Simulation summary

Compound; System; Theory; Remark; Result
RhCl₃* → RhCl₂* + Cl* on Rh(111) precovered with 9.9 Si/nm²; simulation cell of 1.01 nm² in the surface plane; harmonic transition-state theory on optB88-vdW//rev-vdW-DF2; "the same calculation in rev-vdW-DF2 missed its lab check on clean surfaces' barriers; may be too fast, as any rise to the separated fragments isn't counted"; log10 of the reactive uptake coefficient per gas-surface collision at T = 300 °C 0.0
surface reaction MoO₂Br₂_ads → MoO₂Br_ads + Br_ads on Mo(321) with 5.4 × 10¹⁴ cm⁻² of preadsorbed Al; in-plane cell area 1.11 nm²; harmonic transition-state theory on RPBE//rev-vdW-DF2; may be too fast, as any rise to the separated fragments isn't counted; log10 of the reactive uptake coefficient per gas-surface collision at T = 300 °C 0.0
the reaction RuOF4* → RuOF3* + F* on Ru(0001) precovered with 11.8 F per nm²; 1.02 nm² cell; harmonic transition-state theory on RPBE//rev-vdW-DF2; may be too fast, as any rise to the separated fragments isn't counted; log10(s_r) at 300 °C, with s_r the reactive sticking coefficient without blocking by the layer -37.3
adsorbed CH₃CH(CH₃)OH → adsorbed CH₃C(CH₃)OH + adsorbed H on Ir(111) bearing 2.5 Me-amd ligands per nm²; 1.61 nm² cell, Me-amd: N,N'-dimethylacetamidinate; harmonic transition-state theory on optB88-vdW//rev-vdW-DF2; "the same calculation in rev-vdW-DF2 missed its lab check on clean surfaces' barriers; any barrier to entering the layer is left out; may be too fast, as any rise to the separated fragments isn't counted"; log10(s_r) at 300 °C, with s_r the reactive sticking coefficient without blocking by the layer -5.0
Cl loss from SiCl₂* to give SiCl* and Cl* on the Si-terminated (110) facet of Mo₃Si already carrying 14.8 Si adatoms per nm²; in-plane cell area 1.35 nm²; harmonic transition-state theory on r²SCAN+rVV10//rev-vdW-DF2; "the same calculation in rev-vdW-DF2 missed its lab check on clean surfaces' barriers; the layer has a lower arrangement that the search missed"; log10 of the reactive uptake coefficient per gas-surface collision at T = 300 °C 0.0